DFT results

Li2AgAl (No. 216), same cell size and shape as Li2AgIn by WC → DOS within ~0.2 eV of E_F 0.349 states/eV per atom, average Fermi velocity 9.500 10⁵ m/s
NiAs-type PtBi (P63/mmc) by PBEsol → DOS within ~0.2 eV of E_F 0.486 states/eV per atom, average Fermi velocity 8.635 10⁵ m/s
NbO2 (No. 141), under uniaxial strain of +1% in the [110] direction, other dimensions fixed by r2SCAN → DOS within ~0.2 eV of E_F 0.248 states/eV per atom, energy relative to the unstrained structure 1.464 meV atom⁻¹, σ (uniaxial, tension positive) 4.319 GPa
TaZr3C4 (No. 187) by WC (remark: doubtful) → DOS within ~0.2 eV of E_F 0.238 states/eV per atom
ZrW2Mo (No. 10), at 5 gigapascals by SCAN → DOS within ~0.2 eV of E_F 0.743 states/eV per atom, average Fermi velocity 5.132 10⁵ m/s
La2RuAlO6 (No. 123) by PBE → DOS within ~0.2 eV of E_F 0.290 states/eV per atom, spin polarization near E_F -24.78 %, maximum local spin moment 0.522 μ_B
GaGe (No. 119) by PBEsol → DOS within ~0.2 eV of E_F 0.453 states/eV per atom, average Fermi velocity 11.40 10⁵ m/s
SrTaNb2O6 (Amm2), +1.6% uniaxial strain along [001], other dimensions held by PBE → DOS within ~0.2 eV of E_F 0.291 states/eV per atom
RhCo4Ni (No. 156), [1-100] axis strained uniaxially by +2.25% by PBEsol → DOS within ~0.2 eV of E_F 1.269 states/eV per atom, spin polarization near E_F -47.56 %, maximum local spin moment 1.725 μ_B, energy relative to the unstrained structure 5.129 meV atom⁻¹, σ (uniaxial, tension positive) 6.665 GPa
MoReSe4 (No. 187) by LAK → DOS within ~0.2 eV of E_F 0.524 states/eV per atom
ZrNbCN (R3m) by r2SCAN → DOS within ~0.2 eV of E_F 0.327 states/eV per atom, average Fermi velocity 6.703 10⁵ m/s
Sc2AlP3 (No. 187), at 2.5 gigapascals by r²SCAN+rVV10 → DOS within ~0.2 eV of E_F 0.159 states/eV per atom
W3Ag (No. 10) by PBEsol → DOS within ~0.2 eV of E_F 0.654 states/eV per atom, average Fermi velocity 3.760 10⁵ m/s
NiAs-type NbS, +2% biaxial strain parallel to (0001) by r2SCAN → DOS within ~0.2 eV of E_F 0.654 states/eV per atom, average Fermi velocity 5.358 10⁵ m/s, energy relative to the unstrained structure 9.831 meV atom⁻¹, mean in-plane stress σ_∥ (positive = tensile) 5.424 GPa
ordered Ta0.5Nb0.5N (No. 12), at 1.5 gigapascals by PBE → DOS within ~0.2 eV of E_F 0.362 states/eV per atom
HfRuN2 (No. 187) by PW91 → DOS within ~0.2 eV of E_F 0.710 states/eV per atom
LaAl2 (No. 191) by LDA → DOS within ~0.2 eV of E_F 0.557 states/eV per atom, average Fermi velocity 4.520 10⁵ m/s
NaZn2Ge2 (No. 139), at 0.5 gigapascals by r²SCAN+D3(BJ) → DOS within ~0.2 eV of E_F 0.193 states/eV per atom
SnGe (F-43m), +1% uniaxial strain along [111] by PBE → DOS within ~0.2 eV of E_F 0.062 states/eV per atom, energy relative to the unstrained structure 0.632 meV atom⁻¹, σ (uniaxial, tension positive) 0.770 GPa
InRu (No. 221) by PBEsol → DOS within ~0.2 eV of E_F 1.113 states/eV per atom, average Fermi velocity 3.775 10⁵ m/s, VRH shear modulus G 80.57 GPa, Young's modulus (Voigt–Reuss–Hill average) 211.1 GPa, stiffness matrix element C11 248.7 GPa, stiffness matrix element C12 153.1 GPa
rutile PdO2 by PBE → DOS within ~0.2 eV of E_F 0.769 states/eV per atom
WReS3Se (No. 156) by r2SCAN → DOS within ~0.2 eV of E_F 0.344 states/eV per atom, spin polarization near E_F 67.91 %, maximum local spin moment 0.759 μ_B
Li2InPb (No. 194) by WC → DOS within ~0.2 eV of E_F 0.431 states/eV per atom
TiTaAlC (No. 164), +3% biaxial strain parallel to (0001) by PBEsol → DOS within ~0.2 eV of E_F 0.313 states/eV per atom, energy relative to the unstrained structure 27.03 meV atom⁻¹, mean in-plane stress σ_∥ (positive = tensile) 10.23 GPa
ordered Hf0.5Zr0.5N (No. 123), -1% biaxial strain parallel to (001) by WC → DOS within ~0.2 eV of E_F 0.303 states/eV per atom, average Fermi velocity 10.22 10⁵ m/s
Nb2WMo (P2/m), -3.6% biaxial strain in the (100) plane, other dimensions held by PBE → DOS within ~0.2 eV of E_F 0.544 states/eV per atom, average Fermi velocity 7.255 10⁵ m/s
HfTiNi2Si4 (Pm), +2% uniaxial strain along [100], other dimensions held by PBE → DOS within ~0.2 eV of E_F 0.572 states/eV per atom, energy relative to the unstrained structure 4.035 meV atom⁻¹, σ (uniaxial, tension positive) 4.756 GPa
Mn2PdCo (No. 47) by LDA (remark: not the ground state; doubtful) → DOS within ~0.2 eV of E_F 1.577 states/eV per atom
Ni2CuZn3 (No. 123), +2% biaxial strain parallel to (110) by PBEsol → DOS within ~0.2 eV of E_F 0.354 states/eV per atom, energy relative to the unstrained structure 5.636 meV atom⁻¹, mean in-plane stress σ_∥ (positive = tensile) 3.547 GPa
β-Cr2N, +0.75% biaxial strain parallel to (0001) by LDA → DOS within ~0.2 eV of E_F 1.003 states/eV per atom
TiTa2Si6 (No. 21), [010] axis strained uniaxially by -2% by PBEsol → DOS within ~0.2 eV of E_F 0.230 states/eV per atom, energy relative to the unstrained structure 6.751 meV atom⁻¹, σ (uniaxial, tension positive) -7.720 GPa
Bi-IV (No. 64), +0.5% biaxial strain parallel to (100) by PBEsol → DOS within ~0.2 eV of E_F 0.559 states/eV per atom, mean in-plane stress σ_∥ (positive = tensile) 0.362 GPa